DFT results

crystal	space group	case	theory	result
Ba$_3$LaN$_8$Ti$_2$Zr$_2$	Pm	-	r2SCAN+rVV10	shear modulus 45 GPa; elastic modulus 121 GPa
CsCuNdTe$_3$	Cmcm	wavelength: 1550, thickness: 10	r2SCAN, from the optical spectrum	Drude plasma energy ħω_p 1.80 eV